First-principles data

1. Sr2SnH8 (C2/m): HSE06 calculated bandgap 3.19 eV
2. RuCo2GeSi2 (Amm2): HSE06 magnetic moment 0.32 μB per atom
3. cubic SnIrZrLi (F-43m): r2SCAN cell volume per atom 16.8 Å³/atom
4. V6CSb (R-3): PBEsol cell volume per atom 13.0 Å³/atom
5. cubic TlIrNbLi (F-43m): WC effective mass of electrons 0.35 m0
6. 1T-HfSe2, uniaxial strain ε = +1.5% along [1-100]: HLE17 calculated bandgap 0.86 eV; vs measured: unstrained HfSe2 (CdI2 type, P-3m1): band gap = 1.13 eV (indirect, optical absorption)
7. MnCu4S5 (I-4), -1% biaxial strain in the (001) plane: PBEsol ε_zz (z normal to the (001) plane) 1.446 %
8. monoclinic C5H6N4S (P21): LDA effective mass of electrons 5.02 m0